First-principles data

4-atom tantalum nucleus on the clean RuAl(110) surface, prior to any reaction with the substrate by RPBE (remark: the same calculation in r2SCAN+rVV10 missed its lab check) -> energy of the heaped or upright form less the flat-lying form 1.64 eV
MgZnO2 (Pmc21) with 6.25% of the Mg sites occupied by W (1.3×10²¹ cm⁻³), ordered alloy, periodic array of neutral dopants, at the undoped r2SCAN lattice, site symmetry m by r²SCAN (remark: not checked against measurements; another form is close in energy, and other methods may prefer it) -> mean linear lattice strain if the cell were freed 0.405 %, lattice strain along a if the cell were freed -0.052 %, lattice strain along b if the cell were freed 0.532 %, lattice strain along c if the cell were freed 0.736 %, linear lattice strain per dopant density 3.06 Å³, computed change in the band gap from the dopants' lattice strain alone -0.052 eV
bare Rh(111), band of the skeletal bend at C bonded to Ni and O (mixed with the skeletal bend at Ni bonded to three C and three Rh; 2 modes per cell) at the reacting site after the step Ni(CO)4 → Ni(CO)3* + CO*, 1.0 nm² cell by r²SCAN+rVV10 (remark: such values missed their lab check in r2SCAN+rVV10; the product may have lower forms) -> harmonic wavenumber (intensity-weighted mean) 405 cm-1
hexagonal lanthana, interstitial O (O_i), total spin moment of 0 μB in the 0 charge state and 1 μB in the -1 charge state, with a metastable structure in the 0 charge state by HSE (remark: a lower electronic state was found; one charge is never the lowest (negative U); one vibration describes it poorly; such values missed their lab check) -> Huang Rhys factor (charge 0, from the geometry of charge -1) 48, effective phonon energy (charge 0, along the 0/-1 configuration coordinate) 59 meV, effective phonon energy (charge -1, along the 0/-1 configuration coordinate) 17 meV